crystal	case	theory	upward displacement of the F atom at 5.99 fs [angstrom]	upward displacement of the F atom at 12.99 fs [angstrom]	upward displacement of the F atom at 19.84 fs [angstrom]	upward displacement of the F atom at 30.34 fs [angstrom]	upward displacement of the F atom at 39.34 fs [angstrom]	upward displacement of the F atom at 51.34 fs [angstrom]
α-cristobalite SiO2(101) with 4.9 single silanols per nm², then modified (added HF: 0.6 per nm²)	recoil ejection of F from the surface, kick along the outward normal to the F atom, which has 1 F-Si bond to the surface and lies 1.62 Å below the highest atom, 1.63 nm² cell at 0 K, one trajectory after a recoil of 8.628 eV	r²SCAN molecular dynamics	0.54	1.07	1.51	2.07	2.51	3.04